First-principles data

transition-state theory on optB88-vdW//r2SCAN+rVV10 (no better than guessing on published processes) run on bare Ru(0001) versus amorphous Ta2O5 with 4.7 OH per nm², initial uptake of tricarbonyl(trimethylenemethane)ruthenium after the inhibitor aniline (100 Pa; a layer with a one-molecule gap in each cell wherever it stays), precursor at 10 Pa (remark: r2SCAN+rVV10 missed its lab check on sticking probabilities; first steps on ideal surfaces, not a film's selectivity; one patch of a glass that a learned potential made; the limits are for a further step that takes 1 s or no time; the slab has a lower form; this approach missed its lab check on selectivity; uptake on Ru(0001) may be too high; uptake on Ta2O5 may be too low) finished: minimum log10 ratio of the uptake rate on Ru(0001) to that on Ta2O5 at 150 °C = 5.2, minimum log10 ratio of the uptake rate on Ru(0001) to that on Ta2O5 at 250 °C = 9.5, minimum log10 ratio of the uptake rate on Ru(0001) to that on Ta2O5 at 350 °C = 8.8, upper limit of log10 of the uptake rate on Ru(0001) over that on Ta2O5 at 150 °C = 7.1, upper limit of log10 of the uptake rate on Ru(0001) over that on Ta2O5 at 250 °C = 12.2, upper limit of log10 of the uptake rate on Ru(0001) over that on Ta2O5 at 350 °C = 13.2